Formula & Symmetry & System & Method & Remark & Result \\
\hline
KLi$_2$As & R3m, #160 & - & BLYP & - & elastic constant C33 42.42 GPa; elastic constant C44 3.21 GPa; Poisson's ratio (Hill average) 0.260 \\
ordered V$_3$Ge$_{0.5}$Sn$_{0.5}$ & Pm$\bar{3}$, #200 & - & GGA-PBEsol & - & density 7.440 g/cm³; mean distance to the nearest neighbour 2.372 Å; lattice constant a 4.805 Å; mean distance from the Sn site to its 12 nearest neighbours 2.717 Å \\
CoIr$_3$Sb$_4$TeSe$_3$ & R3, #146 & - & PET-OMat-S (machine-learned potential) & - & elastic constant C44 73.67 GPa; highest zone-centre vibration of the computed cell 230.4 cm⁻¹; energy of mixing from Ir4Sb4TeSe3 and Co4Sb4TeSe3 in the R3 structure 17.32 meV/atom; Poisson's ratio (Hill average) 0.262; longitudinal speed of sound in a polycrystal 4.542 km/s; transverse speed of sound in a polycrystal 2.581 km/s \\
aluminium tetraoxycarbide & Cmc2$_1$, #36 & -0.5% biaxial strain in the (001) plane & HISS & - & calculated smallest direct gap 6.022 eV \\
Ti6N & P-31m & - & PET-OMat-S (machine-learned potential) & - & shear modulus (Hill average) 65.68 GPa; Young's modulus (Hill average) 167.5 GPa; elastic constant C11 207.6 GPa; elastic constant C12 83.53 GPa; elastic constant C13 77.39 GPa; elastic constant C33 228.1 GPa \\
K$_3$GeSe$_3$ & C2/m, #12 & -1.2% biaxial strain in the (010) plane & PET-MAD-S 1.6+D3(BJ) (machine-learned potential) & - & energy relative to the unstrained cell 1.384 meV/atom; mean in-plane stress, positive in tension -0.615 GPa \\
NaBeP & P4/nmm, #129 & - & GGA-PBEsol & doubtful & mean electron mass 0.42 electron masses \\
WC-type MoN & P-6m2 & +1.5% shear strain between [1-100] and [11-20] & HSE06 hybrid DFT & - & lowest optical phonon at the zone centre (negative if imaginary) 514.3 cm⁻¹ \\
Ti$_3$InB & Pm$\bar{3}$m, #221 & - & r2SCAN meta-GGA & - & density of states within about 0.2 eV of the Fermi level 0.657 states/eV per atom \\
CoNiRu$_4$ & P4/mmm, #123 & - & MACE-MPA-0 (machine-learned potential) & - & energy of formation 0.16 eV per atom \\
bismuth oxytelluride & I4/mmm, #139 & - & DFT-LDA & - & density of states within about 0.4 eV of the Fermi level 0.075 states/eV per atom \\
Nb$_2$Cu & P4/nmm, #129 & - & r2SCAN meta-GGA & - & resistivity from phonons at 300 K (in the basal plane) 23.45 μΩ cm; resistivity from phonons at 300 K (along c) 33.14 μΩ cm; electron-phonon coupling constant λ 0.630; electrons' mean free path at 300 K 5.004 nm \\
2H-SnS2 & P-3m1 & +1.6% uniaxial strain along [11-20], other dimensions held & PET-OMat-S+D3(BJ) (machine-learned potential) & - & energy relative to the unstrained cell 2.217 meV/atom; uniaxial stress, positive in tension 1.877 GPa \\
ordered CuIn$_{0.5}$Al$_{0.5}$Te$_2$ & I$\bar{4}$, #82 & - & BEEF-vdW & - & volume 30.4 Å³ per atom \\
ordered Mg$_{0.5}$Zn$_{0.5}$O & P3m1, #156 & - & AM05 & - & energy relative to the P-6m2 structure -10.20 meV/atom \\
Lu$_4$C$_2$SbAs & P$\bar{6}$m2, #187 & - & r2SCAN meta-GGA & - & density of states within about 0.2 eV of the Fermi level 0.248 states/eV per atom \\